## ZnWN2 (space group P63/mmc)
HSE06 results
calculated Eg (direct): 2.38 eV
ρ: 11.79 g/cc
ΔE vs. competing phases: 12 meV/atom